Calculated properties

r2SCAN + T-matrix and Boltzmann transport predicts that a C dopant on a Se site in ZnSe (zinc monoselenide) (N<sub>defect</sub> = 1e20 cm^-3, charge state -2, free-carrier scattering omitted) (remark: this method missed its lab check on dopants that give free carriers; the defect's scattering is probably a little low) has a 200 K lattice thermal conductivity of 20.3 W/m·K, a 400 K lattice thermal conductivity of 10.5 W/m·K and a 600 K lattice thermal conductivity of 6.87 W/m·K.
HSE06 (partly with r2SCAN force constants) + T-matrix and Boltzmann transport gives interstitial Mg in rutile GeO2 (P42/mnm) (charge +2, no free-carrier scattering, 1e20 defects/cm³, averaged over directions) (remark: the same calculation in r2SCAN missed its lab check on dopants that give free carriers; the defect's scattering is probably a little low) a 200 K lattice thermal conductivity of 49.7 W/m·K, a 400 K lattice thermal conductivity of 25.8 W/m·K and a 600 K lattice thermal conductivity of 17.9 W/m·K.
HSE06 (partly with r2SCAN force constants) + T-matrix and Boltzmann transport predicts that a Sn dopant on a Zn site in ZnTe (zinc telluride) (1×10²⁰ cm⁻³ neutral defects, tin relaxed off-site into a vacancy–interstitial-like configuration) (remark: the same calculation in r2SCAN missed its lab check) has a 200 K lattice thermal conductivity of 10.5 W/m·K, a 400 K lattice thermal conductivity of 6.50 W/m·K and a 600 K lattice thermal conductivity of 4.68 W/m·K.
PBEsol (partly with r2SCAN force constants) + T-matrix and Boltzmann transport gives an Au interstitial in GaAs (gallium monoarsenide) (N<sub>defect</sub> = 1e20 cm^-3, charge state +1, free-carrier scattering omitted) (remark: the same calculation in r2SCAN missed its lab check on dopants that give free carriers; the defect's scattering is probably a little low; rough, as an atom is too loosely held to be harmonic) a 200 K lattice thermal conductivity of 19.1 W/m·K, a 400 K lattice thermal conductivity of 11.7 W/m·K and a 600 K lattice thermal conductivity of 8.59 W/m·K.